[ωB97M-V//PBE0-D3(BJ)] gas-phase reaction Zn(C2H5)(acac) → Zn(acac) + C2H5, acac: acetylacetonate (remark: not checked against measurements): enthalpy of reaction at 298 K = 287.2 kJ/mol
[RPBE//rev-vdW-DF2] Ir(c-CCHCHCHCH)(CO)2 adsorbate on the (111) facet of Ir (remark: the same calculation in rev-vdW-DF2 missed its lab check): E_f (vs. Ir(s), CH4(g), H2O(g), H2(g)) = 9.40 eV
[r2SCAN+rVV10] wurtzite ZnO(10-10) (initially clean) at a coverage of 8.9 HCl/nm², 1.34 nm² surface cell (remark: a rebuilt layer, which a real surface needn't reach; from a provisional projection): back-bond strength as mean ICOHP before modification, Zn–O bonds that stay intact at surface Zn bonding to 1 added Cl = -2.41 eV, post-modification mean ICOHP of surviving back bonds to O at surface Zn bonded to 1 added Cl = -1.88 eV
[RPBE] C54 TiSi2 (space group Fddd), Zn migration by the vacancy mechanism, path: the lowest for long-range travel along one line, on Ti's site, paired with a vacancy of Ti (remark: not checked against measurements): lowest eigenvalue of the saddle-point elastic dipole tensor relative to the orientation-averaged ground state (positive for lattice expansion) = 2.3 eV, second-largest eigenvalue of the migration dipole tensor P_sad − ⟨Pgs⟩, ground state averaged over its orientations, positive sign for dilation = 10.6 eV, maximum eigenvalue of the elastic dipole difference P_saddle − ⟨Pgs⟩, with ⟨ ⟩ the average over orientations (positive = expansive) = 15.0 eV
[ωB97M-V//ωB97X-D3(BJ)] the gas-phase dissociative ionization e⁻ + RuHF3 → RuHF2⁺ + F + 2 e⁻ (remark: not checked against measurements; a ground state's spin is unsure): thermochemical threshold at 0 K = 13.77 eV
[r2SCAN] heavily magnesium-doped InP (F-43m, 1.2×10²¹ dopant atoms/cm³ on 6.25% of the indium sites), dopants: neutral and periodic, lattice: undoped r2SCAN+rVV10, site symmetry: -43m (remark: not checked against measurements): interatomic distance from Mg averaged over its first nearest neighbors (1NN) = 2.518 Å, displacement of the Mg atom from its ideal lattice site = 0.00 Å, avg. NN bond length of the replaced host atom (undoped) = 2.549 Å
[r2SCAN+rVV10//rev-vdW-DF2] cyclo[C(CH3)(O)CHCHCHCH]_ad → CH3C(O)CHCHCHCH_ad on the (211) surface of Rh (remark: the same calculation in rev-vdW-DF2 missed its lab check; the slab's lower magnetic state isn't used): barrier height from the adsorbed reactant to the transition state = 0.77 eV
[HSE06 on r2SCAN+rVV10 geometries] Al-doped monoclinic Hf0.5Zr0.5O2 (P21/c) with Al on 6.25% of cation sites and charge-compensating vacancies on 1.56% of O sites, lattice-matched to the polar phase's (111) plane under -2% biaxial strain, own minimum-energy orientation, cation disorder from a single Hf15Zr15Al2O63 SQS (remark: not checked against measurements; the monoclinic phase is strongly distorted): calculated energy gap (counting any defect levels) = 5.6 eV
[HSE06 on r2SCAN+rVV10 geometries] free-standing (110) slab of polar orthorhombic (Pca21) HfO2 with 8 cation layers, biaxially strained by -3%, bare surfaces, polar axis [001] (remark: not checked against measurements; it may have no barrier to the lower form; only metastable; the k-mesh can miss a band edge): Eea relative to the bulk conduction-band edge (mean of both sides) = 0.65 eV
[PBE0-D3(BJ)//ωB97X-D3(BJ)] gas-phase dissociation AlMe(OMe) → AlMe + OCH3 (remark: not checked against measurements): BDE at 0 K = 3.32 eV
[HSE06] an O vacancy with added S near the interface of amorphous SiO2 on amorphous InGaZnO4 (model 2), 1.3 Å into the amorphous InGaZnO4 from interface 2 (remark: one site in one model; a lower structure may be missing; includes a wider rearrangement of the stack; an unsure charge correction; its depth differs with its charge; not checked against measurements): passivation reaction energy (negative if exothermic) exchanging atoms with orthorhombic S8 (Fermi level at mid-gap of amorphous InGaZnO4) = -0.84 eV, passivation reaction energy (negative if exothermic) from H2S, releasing H2, Fermi level at mid-gap of amorphous InGaZnO4 = -0.41 eV
[r2SCAN] amorphous phase of In-Ga-Zn-O with 5:1:6 cation stoichiometry, Zn atom (bonded to 4 O; 2.59 Å from the defect) at an O vacancy holding one H (charge -1; as H on metal; the missing O was bonded to 2 In and 2 Zn; nearest metals Zn at 1.8 Å, In at 2.0 Å, Zn at 2.3 Å, In at 2.7 Å and In at 3.7 Å) (remark: such values missed their lab check; a learned potential made the glass; it may ionize in a larger cell; metals trap two of the electrons, and in HSE06 such forms are almost never as stable as charge +1): electric quadrupole interaction constant C_Q(⁶⁷Zn) = 21.0 MHz, electric field gradient asymmetry parameter = 0.55
[r2SCAN] amorphous InGaZnO4 (cooled at 270 K/ps), O atom (bonded to 1 In and 3 Zn; 2.71 Å from the defect) at an O vacancy holding two H (charge 0; as two H on metals; the missing O was bonded to 2 In, 1 Ga and 1 Zn; nearest metals Ga at 1.8 Å, In at 2.2 Å, In at 2.3 Å, Zn at 2.3 Å and In at 3.6 Å) (remark: such values missed their lab check; a learned potential made the glass): NQCC C_Q for ¹⁷O = 3.01 MHz, electric field gradient asymmetry parameter = 0.23
[rev-vdW-DF2] gaseous Hf(C5Me5)(BH4)3, from the crystal with space group P-1, 2 formula units per primitive cell, hypothetical packing copied from the Zr analogue: total dipole moment = 5.21 D, mean Hf–C bond distance = 2.505 Å, mean Hf–B bond distance = 2.329 Å
[r2SCAN on r2SCAN+rVV10 geometries] Ru(0001) surface with a 1/4 ML p(2×2) oxygen adlayer in hcp hollow sites, C atom (bonded to 3 H and C) of intact adsorbed BuSH, surface concentration Γ = 0.99 nm⁻²: Bader charge on C in the ground state = 0.01 e, Bader charge on core-ionised C, counting the hole's positive charge = -1.12 e, change in adsorbate Bader electron population from the ground state to the core-hole state (overestimates electron transfer) = 0.34
[r2SCAN+rVV10] clean (110)-oriented NiAl surface, N atom (in C6H18N3Si; bonded to 2 C and Si, and to Al of the surface; one of 2 alike) of reacted SiH(NMe2)3 (split into C6H18N3Si (on Al and Ni) and H (on Ni)), surface concentration Γ = 1.08 nm⁻² (remark: other products may be lower): minimum N–C bond length = 1.47 Å, distance from N to its farthest bonded C neighbor = 1.48 Å, N–Si bond length = 1.88 Å, d(N–Al_surf) = 2.14 Å, vertical position with respect to the top non-H surface atom prior to adsorption = 2.3 Å
[PBEsol] tungsten (space group Im-3m), [001]-oriented step edge on the (110) face, unreconstructed monatomic step, vicinal (320) surface, terrace width 11.2 Å, W atom with coordination number 13 (cutoff 3.28 Å): outward relaxation perpendicular to the vicinal surface relative to the bulk-terminated position = 0.01 Å, mean bond strain with respect to the bulk crystal = -0.7 %, mean energy of the filled d states (EF set to zero) = -3.08 eV
[B2GP-PLYP-D3(BJ)//ωB97X-D3(BJ)] the gas-phase dissociative electron attachment e⁻ + TaCl4(NH2) → TaCl3(NH2)⁻ + Cl (remark: not checked against measurements): thermochemical threshold at 0 K = 2.70 eV
[r2SCAN] baddeleyite (zirconia), Si atom occupying a Zr lattice site, charge state 0: Bader charge of one O atom 3.2 Å from the defect center = -1.36 e, Bader charge of one Zr atom 3.4 Å from the defect center = 2.66 e, Bader charge of one O atom 3.5 Å from the defect center = -1.31 e, average Bader charge of 2 Zr atoms 3.5 Å from the defect center = 2.67 e, Bader charge of one O atom 3.7 Å from the defect center = -1.36 e, Bader charge of one Zr atom 3.9 Å from the defect center = 2.67 e
[a collision-limit estimate on CCSD(T)//PBE0-D3(BJ) with Lindemann falloff] gas-phase reaction Si(CH3)3(OC(CF3)(CHC(CF3)(O))) → Si(CH3)2(OC(CF3)(CHC(CF3)(O))) + CH3 (remark: not checked against measurements): log10 of the upper limit to the rate constant in s⁻¹ at 300 °C in 100 Pa of N2 = 3.9
[PBE0-D3(BJ)] gas-phase reaction InCl2(iPr-amd) → InCl2 + iPr-amd, iPr-amd: N,N'-diisopropylacetamidinato: In-N internuclear distance to the outgoing ligand in the undissociated reactant = 2.162 Å, sum of Wiberg-Mayer bond orders to the leaving ligand = 1.01, net Bader charge on the leaving group in the reactant = -0.45 e, unrelaxed electronic dissociation energy = 385 kJ/mol
[r2SCAN] amorphous phase of In-Ga-Zn-O with 1:3:6 cation stoichiometry, H atom (of a hydroxyl; nearest O at 0.982 and 1.76 Å; its O has Zn at 1.92 Å (which has 4 O), Zn at 2.05 Å (3 O)) at interstitial H (charge -1; as a hydroxyl; nearest metals Zn at 2.5 Å, Zn at 2.5 Å, Zn at 2.6 Å, Zn at 2.8 Å and Zn at 3.0 Å) (remark: such values missed their lab check, which had only other elements; a learned potential made the glass; it may ionize in a larger cell; metals trap two of the electrons, and in HSE06 such forms are almost never as stable as charge +1): nuclear quadrupole coupling constant C_Q of ²H = 0.237 MHz, electric field gradient asymmetry parameter = 0.07
[ωB97M-V/SMD//B3LYP-D4] aqueous cleavage of the Sn-O bond of Sn(OH)3-OSn(OH)2CH3 (a cluster model of a tin-oxo resist) by H2O2 (keeping its O-O bond), microsolvated by 3 extra waters, 1 mol/L etchant, metal binds the entering ligand first (remark: this method missed its lab check; in ωB97M-V/SMD it lies below a neighboring minimum, so is no barrier from that side; includes the metal's uptake of water; the metal may hold too few waters; forms with a further bridge, which can be much lower, were left out): free energy at 25 °C of the third activated complex (cleavage of the Sn-O bond) with the separated reactants taken as zero = -2.4 kJ/mol
[harmonic transition-state theory on rev-vdW-DF2] reaction Mo(N(CH3)2)4(NH3)* → Mo(HN(CH3)2)(N(CH3)2)3(NH2)* on Mo/N-terminated β-Mo2N(001) (remark: this method missed its lab check on barriers; only an estimate, as no saddle converged): log10 k_fwd (s⁻¹) at 200 °C = 10.9, log10 k_fwd (s⁻¹) at 300 °C = 11.1, log10 k_fwd (s⁻¹) at 400 °C = 11.2, 300 °C reverse rate constant, log10(k/s⁻¹) = 2.4